C₁₂H₈Br₂AgN₄ (space group P-1, #2) | rVV10 | volume 12.4 Å³/atom
zinc-blende Si₀.₅Ge₀.₅, -3.6% strain along the [001] axis, no transverse cell relaxation | LDA | energy relative to the unstrained cell 12.46 meV/atom | uniaxial stress, positive in tension -5.298 GPa
Mg₃Y₃AuSi₂ (space group P-62m, #189) | HSE06 (remark: doubtful: it includes the strain energy of another functional's geometry) | formation energy -0.76 eV/atom
B₃Al₅As₃Sb₅ (space group R3m, #160) | r²SCAN | volume 22.9 Å³/atom
C₈H₁₀ (space group P2₁/c, #14), at p = 4 GPa | SCC-DFTB+LJ (tight binding) (remark: doubtful) | hole mass (harmonic mean over directions) 8.904 m_e
Mg₂YAsO₆ (space group R3, #146), ordered, space group R3, 23% unlike pairs | LDA (remark: doubtful: it includes the strain energy of another functional's geometry) | energy relative to the R3 order with 100% unlike pairs 0.490 meV/atom
Y₂ScZn₆Al₆ (space group Fmmm, #69), uniaxially strained by +2.4% along [001] | HISS | volume 18.2 Å³/atom
hexagonal zinc telluride (space group P6₃mc, #186), uniaxially strained by -1% along [11-20] | GLLB-SC | hole mass (harmonic mean over directions) 0.281 m_e; vs experiment: unstrained ZnTe (F-43m): hole mass 0.68 m_e
Hf₂TiAl₃C₂ (space group P3m1, #156) | PET-OMat-S (machine-learned potential) (remark: without LO-TO splitting) | highest zone-center phonon frequency 620 cm-1
Cs₂PdMgBr₆ (space group I4/mmm, #139) | HSE06 | density 4.260 g/cm³ | mean distance to the nearest neighbour 2.728 Å | lattice constant a 7.547 Å | lattice constant c 11.99 Å | mean distance from the Mg site to its 2 nearest neighbours 2.461 Å
AgSnGaF₆ (space group P3, #143), -1.5% (0001) biaxial strain | HSE06 | calculated band gap 5.03 eV
magnetite (ferrosoferric oxide) (space group Fd-3m, #227), +2% strain along the [110] axis, no transverse cell relaxation | MS-PBEl | net magnetic moment 0.57 μB/atom; vs experiment: unstrained Fe3O4 (inverse spinel, Fd-3m): saturation moment per atom 0.57 μB (0 K, rounded value)
CmPt2 (space group Fd-3m), at 3 GPa | WC | net magnetic moment 2.31 μB/atom
TaNbInSi (space group P-3m1, #164) | MGGAC | calculated band gap 0.00 eV
ThCr2Si2-type SmCo₂P₂, +1.6% strain along the [001] axis, no transverse cell relaxation | r2SCAN+SOC | calculated band gap 0.00 eV
Co5Al4 (space group I4/mmm), -1.5% biaxial strain in the (001) plane | MEAM (force field) | energy relative to the unstrained cell 4.400 meV/atom | mean in-plane stress, positive in tension -3.819 GPa